Calculated properties

According to DFT (r2SCAN), TiTa2Fe8Al (P3m1) has a single-crystal elastic constant C11 of 309 GPa, a single-crystal elastic constant C12 of 99.4 GPa, a single-crystal elastic constant C13 of 84.9 GPa, a single-crystal elastic constant C33 of 313 GPa, a single-crystal elastic constant C44 of 75.8 GPa and a single-crystal elastic constant C14 of -0.1 GPa. At the DFT (r2SCAN) level, LiVCoGa (F-43m, No. 216) shows a gallium 4p occupation number per atom of 2.9 and a centre of gravity of the occupied Ga 4p states with respect to the top of the valence band of -2.70 eV. According to DFT (r2SCAN), TbYO2(OH)2 (Pm, No. 6) has an atomic volume of 11.1 Å3/atom. According to r2SCAN+rVV10 shifted to the HSE06 gap, C16H28N2O5S (P1, No. 1) has a refractive index n (λ → ∞) of 1.60, a clamped-ion dielectric permittivity ε(∞) of 2.55, a RI at 589 nm of 1.61, a double refraction at long wavelengths of 0.048, a birefringence at a wavelength of 589 nm of 0.050 and an Abbe value of 62.